DFT results

crystal, space group, case, functional, result
NbFeSb, F-43m, -, DFT-r2SCAN, static dielectric constant κ 40.9
ZnV3O8, Cm, -, r2SCAN+U, E_f -2.21 eV/atom
orthorhombic silicon phosphide, Cmc2_1, at 300 kelvin, r2SCAN+rVV10, median heat-carrier speed in the least thermally conductive direction 1.7 km s⁻¹; τ_median of heat carriers along the axis of smallest κ 100 ps
CrSbSe3, P21/m, at 300 K, r2SCAN+rVV10, median heat-carrier speed in the least thermally conductive direction 1.3 km s⁻¹; τ_median of heat carriers along the axis of smallest κ 110 ps